compound & case & theory & remark & result \\
\hline
In-Ga-Zn oxide (amorphous, 2:1:2 metal atomic ratio) & O atom (bonded to 1 In, 1 Ga and 1 Zn at 1.92 to 2.04 Å), defect-free, quenched sample 2 & r2SCAN with semicore states & such values missed their lab check; a learned potential made the glass & C_Q(¹⁷O) 2.92 MHz \\
m-HfO$_{2}$ & pair made of a vacant O site and La at the Hf position, charge +2, spin 1/2, on the O site with 3 Hf at a mean 2.08 Å, about C1 symmetry, nucleus: Hf with 7 O at 2.04 to 2.21 Å, 2.19 Å from the atom with the most spin & DD-PBE0 on HSE06 geometries & the isotropic part lacks core polarization & ¹⁷⁷Hf isotropic hyperfine parameter a$_{iso}$ -13.8 MHz; dipolar ¹⁷⁷Hf hyperfine coupling constant T (A∥ = a$_{iso}$ + 2T) -0.69 MHz \\
neutral complex [WO(C$_{2}$O$_{4}$)(OH)$_{2}$(H$_{2}$O)] in water & distorted octahedral, singlet, ligand bound by 2 carboxyl O; ligand, in any protonation state: oxalate & ωB97M-V/SMD//B3LYP-D4 with no outer waters & - & lowest W–O(carboxyl) Wiberg bond index 0.53; WBI_max for W–O(carboxyl) 0.55; W–oxo Wiberg bond index 1.88; lowest Wiberg index between tungsten and a hydroxo ligand 0.96; WBI_max(W–OH) 0.97; WBI(W–OH₂) 0.20 \\
otherwise H-covered Si(110) & reaction GeH3* → GeH* + H2(g) (elimination from an adsorbed fragment; the group's H leaves with one of its own H atoms) at two bonded surface atoms (Si-GeH3 and Si-H), 1.25 nm² cell & RPBE//r2SCAN+rVV10 & not checked against measurements; a higher saddle may lie on the way; the saddle covers only part of the step; the surface rearranged as it relaxed & forward activation energy 1.60 eV; E$_{b}$,rev referenced to the adsorbed products 0.54 eV \\
Ag_4 adsorbed on O-for-N substituted TiN(111) (the next N layer fully replaced by O) & lowest heaped or upright form & r2SCAN+rVV10 & an idealized termination & shortest intracluster Ag–Ag distance 2.68 Å; distance to the nearest surface O atom 2.27 Å; cluster charge by Bader (QTAIM) partitioning 1.39 e; Σm_Hirshfeld over the cluster atoms (spin only) 0.0 μB; adhesion energy of the cluster to the support, without cluster relaxation energy (positive = attractive) 3.52 eV \\
clean Cu(111) single-crystal surface & ordered monolayer of the phosphonic acid C6H7O3P (R-PO(OH)2 → RPO3H* + ½ H2, R = phenyl), 3.64 molecules per nm², 1 per cell & rev-vdW-DF2 & this kind of calculation missed its lab check; such changes were mostly too negative & change in work function after coating (Δφ) -1.31 eV \\
uncovered (0001) face of ruthenium & Cl atom (in AlCl2; bonded to Al) of reacted AlCl3 (split into AlCl2 (on Ru) and Cl (on Ru)), coverage 0.99 per nm² & r2SCAN on r2SCAN+rVV10 geometries & other products may be lower & ground-state QTAIM charge of Cl -0.80 e; final-state Bader charge of Cl, including the core-hole charge -0.05 e; Bader electron gain ΔN of the adsorbate in response to core ionization (overestimates the transferred charge) 0.67 \\
the gas-phase dissociation Ru(CO)2(N2)⁺ → Ru(CO)2⁺ + N2 & - & ωB97M-V//ωB97X-D3(BJ) & not checked against measurements; unsure, as CCSD(T) disagrees & dissociation energy D_0 0.97 eV \\
Al(CH$_{3}$)F* dissociation to Al(CH$_{3}$)* + F* at the (110) surface of molybdenum & - & harmonic transition-state theory on r2SCAN+rVV10//rev-vdW-DF2 & the same calculation in rev-vdW-DF2 missed its lab check on barriers & log₁₀ of the forward rate constant k$_{f}$ (s⁻¹) at 200 °C 8.1; log₁₀ of the forward rate constant k$_{f}$ (s⁻¹) at 300 °C 8.9; log₁₀ of the forward rate constant k$_{f}$ (s⁻¹) at 400 °C 9.5; log10 of the reverse rate constant in s⁻¹ at 300 °C, per site at unit coverages 9.5 \\
gas-phase reaction P(SiMe3)3 → P(SiMe3)2 + SiMe3 & - & ωB97M-V//PBE0-D3(BJ) & - & bond-breaking enthalpy at 298 K 340.2 kJ/mol; Δ$_{r}$G (298 K, 1 bar) 277 kJ/mol; Δ$_{r}$G (500 K, 1 bar) 233 kJ/mol; Δ$_{r}$G (700 K, 1 bar) 191 kJ/mol \\
aqueous cleavage of the B-N bond of B(OH)2-NHB(NH2)2 (a cluster model of boron nitride) by HF2⁻ & 3 further explicit waters, etchant at 1 mol/L, associative path & ωB97M-V/C-PCM//B3LYP-D4 & this method missed its lab check & free energy of the pre-reaction complex with respect to the isolated reactants at 25 °C 45.2 kJ/mol; Gibbs energy of activation Δ‡G for TS1 measured from the isolated reactants (formation of the B-F bond, 25 °C) 74.3 kJ/mol; relative Gibbs energy of intermediate 1 (adduct, 25 °C, separated reactants = 0) 47.4 kJ/mol; TS2 free energy vs. free reactants (2 H transfers, 25 °C) 60.9 kJ/mol; ΔG of the second intermediate vs. separated reactants (adduct, 25 °C) 16.8 kJ/mol; G(TS3, B-N breaking) − ΣG(isolated reactants) at 25 °C 25.8 kJ/mol \\
B in place of Al at the 180° domain wall on (10-10) in wurtzite AlN & the zigzag inversion boundary IDB*, at -2% biaxial strain across the polar axis, charge 0, one defect per 92 Å² of wall & r2SCAN+rVV10 & - & shortest boron bond at the most stable domain-wall position 1.64 Å; Bader charge on B at the lowest-energy domain-wall site 2.22 e; shortest boron bond in the energetically preferred domain 1.64 Å; Bader charge of B in its preferred domain 2.20 e \\
dissociation of adsorbed C$_{2}$H$_{6}$ into adsorbed C$_{2}$H$_{5}$ and an adsorbed H atom on Si-terminated IrSi(011) (axes b < a < c) & - & RPBE//rev-vdW-DF2 & not checked against measurements & ΔE$_{rxn}$ (species adsorbed separately) -0.21 eV \\
Σ11 (113)[1-10] symmetric tilt grain boundary in fluorite NiSi2 & - & DFT (PBEsol) & not checked against measurements & work of separation 2.40 J/m^2 \\
AlClF$_{2}$···Al(CH$_{3}$)$_{2}$F product complex formed by gas-phase ligand exchange between AlF$_{3}$ and Al(CH$_{3}$)$_{2}$Cl & singlet & ωB97M-V//ωB97X-D3(BJ) & not checked against measurements & enthalpy relative to the separated reactants at 298 K -198.8 kJ/mol \\
Mg and Ti co-doped wurtzite GaN (8.33% and 8.33% of cation sites, respectively) & (0001) film at -2% biaxial strain, one quasi-random Ga40Mg4Ti4N48 cell, single domain & DFT (PBEsol) & the same calculation in r2SCAN+rVV10 missed its lab check & substrate-clamped piezoelectric constant d$_{33}$,f in the out-of-plane direction 1.78 pm/V \\
Ir atom inserted into amorphous Zr$_{41}$Si$_{11}$N$_{48}$ & relaxed from the largest voids, mean over sites & DFT (r2SCAN) & this method missed its lab check; a learned potential made the glass; single hops understate the barrier to diffusion & lowest single-hop migration barrier 1.31 eV; saddle-point solution energy of the lowest-barrier hop vs. bulk Ir 1.12 eV \\
clean (110) facet of W & reaction C5H13O2Si* → C3H7* + C2H6O2Si* at a full inhibitor layer of trimethoxy(propyl)silane (bound by Si(nPr)(OMe)3 → SiC5H13O2* + CH2O* + ½ H2; 2.0 per nm²), 1.48 nm² cell & transition-state theory on rev-vdW-DF2//r2SCAN+rVV10 & r2SCAN+rVV10 missed its lab check on layers' densities and losses; an unconfirmed saddle; the product can fall back, so it assumes a further step that takes 1 s; the products may lie far above their lowest places; with estimated vibrations & log10 of the site-normalised net rate (s⁻¹) at 150 °C, parallel reactions not considered -12.8; log10 of the site-normalised net rate (s⁻¹) at 250 °C, parallel reactions not considered -10.4; log10 of the site-normalised net rate (s⁻¹) at 350 °C, parallel reactions not considered -8.7; log10 of the site-normalised net rate (s⁻¹) at 450 °C, parallel reactions not considered -7.5 \\
wurtzite GaN with Zn on 12.5% of the cation sites and Zr on 12.5% of the cation sites & stress-free, one quasi-random Ga36Zn6Zr6N48 cell, single domain & DFT (PBEsol) & not checked against measurements & stiffness tensor element c$_{11}$ 293 GPa; stiffness tensor element c$_{12}$ 132 GPa; stiffness tensor element c$_{13}$ 110 GPa; stiffness tensor element c$_{33}$ 266 GPa; stiffness tensor element c$_{44}$ 75 GPa \\
CH3Cl adsorbed on Si-terminated Mo3Si(110) & - & rev-vdW-DF2 & this method missed its lab check & chemisorption or physisorption energy (negative if bound) -0.52 eV; formation energy E$_{f}$ with respect to gaseous CH$_{4}$, HCl and H$_{2}$ 0.33 eV \\
Pca2₁ HfO$_{2}$ with 6.25% Si on the cation sites & stress-free, one quasi-random Hf30Si2O64 cell, single domain, axis 1 the long one and 3 along the polarization as counted from fluorite & hybrid DFT (HSE06) & not checked against measurements & stiffness tensor element c$_{11}$ 214 GPa; stiffness tensor element c$_{22}$ 389 GPa; stiffness tensor element c$_{33}$ 362 GPa; stiffness tensor element c$_{23}$ 127 GPa; stiffness tensor element c$_{13}$ 32 GPa; stiffness tensor element c$_{12}$ 99 GPa \\
aqueous cleavage of the Si-N bond of Si(OPO(OH)2)(OH)2-NHSiH3 (a cluster model of nitride in phosphoric acid) by acid hydrolysis with H3O⁺ & 3 further explicit waters, etchant at 1 mol/L, associative path & ωB97M-V/SMD//B3LYP-D4 & this method missed its lab check & Gibbs free energy of the product complex relative to the separated reactants at 25 °C -48.0 kJ/mol \\
gas-phase dissociative ionization e⁻ + Si(CH2tBu)(OMe)3 → Si(CH2tBu)(OMe)2 + OCH3⁺ (rearranged) + 2 e⁻ & - & B2GP-PLYP-D3(BJ)//ωB97X-D3(BJ) & not checked against measurements & minimum energy thermochemically required for the reaction at 0 K 12.40 eV \\
an adlayer of atomic N on Si-terminated hexagonal MoSi2(10-11) & 1.07 nm² cell & optB88-vdW//rev-vdW-DF2 & not checked against measurements; lies above a mixture of thinner and denser layers in rev-vdW-DF2 & average formation energy per adsorbed species at 3.7 per square nanometre, relative to N$_{2}$ in the gas phase -0.74 eV \\